| crystal | case | method | remark | reaction energy (from the separated reactants to the adsorbed products) [eV] |
|---|---|---|---|---|
| hydroxylated (-111) surface of monoclinic HfO2 with terminal and bridging OH coverages of 2.3 and 2.3 nm⁻², respectively | reaction Ru(dmbd)(CO)3 → RuC9H10O3* (in which the surface's O-H bond parts; Ru(dmbd)(CO)3 = tricarbonyl(2,3-dimethylbutadiene)ruthenium), 1.31 nm² cell | r²SCAN+rVV10 | not checked against measurements | -1.12 |